First-principles data

Compound	Space group	Case	Method	Remark	Surface energy per unit area [J m-2]
Na₂MgSiS₄(101̄)	Pc	-	r2SCAN+rVV10	-	0.5
Hf₂Ni(332)	I4/mcm	ISPIN = 1	r2SCAN meta-GGA	-	2.1
Ge2SeS	Pmc21	(013) surface	r2SCAN+rVV10	-	0.4
BPH₄(101)	Pmmn	-	r2SCAN+rVV10	-	0.1
chalcopyrite BeCN₂(102)	-	-	r2SCAN meta-GGA	-	2.0
Cs₂TlP₇(221̄)	Cm	-	r2SCAN+rVV10	perhaps lowered by a distortion	0.3
Ba₂Te₇O₁₆(201̄)	C2	-	r2SCAN meta-GGA	-	0.4
LaLuWB₆(130)	Pbam	-	r2SCAN meta-GGA	-	2.2
Rb₂CdZn₂GeTe₆(001)	C2/c	-	r2SCAN meta-GGA	-	0.1
Sn₅PoTe₄(001)	I4/m	-	r2SCAN+rVV10	-	0.3
MgAs₂(110)	I4₁22	-	r2SCAN meta-GGA	-	0.6
Lu₅Zr₂TiN₈(101̄3)	P3̄m1	-	r2SCAN meta-GGA	-	1.7
InNbO₂F(112)	P4/mmm	-	r2SCAN meta-GGA	-	0.2
PdSn2O6	P42/mnm	(111) surface	r2SCAN meta-GGA	may be polar	1.7
Au₂Sb₂TeSe(111̄)	P1̄	-	r2SCAN+rVV10	-	0.5
MnAl6C5	P2/c	(100) surface	r2SCAN meta-GGA	-	1.0
KGeNbO5	P-1	(101) surface	r2SCAN+rVV10	-	1.0
Sc4AsSe3	P-3m1	(10-11) surface	DFT (PBEsol)	-	1.0
LiHg2InS4	I-42m	(001) surface	r2SCAN meta-GGA	-	0.2
LuHO(111)	P2₁/c	-	r2SCAN meta-GGA	-	1.0
Se₈S(510)	C2	-	r2SCAN+rVV10	-	0.2
BaSnS₃(011)	Pnma	-	r2SCAN meta-GGA	-	0.4
VMn₇Co₄Zn₂Ga₂(112)	P4̄2m	-	r2SCAN meta-GGA	-	2.1
CoNiSi	C2/m	(101) surface	r2SCAN meta-GGA	perhaps lowered by a distortion	2.1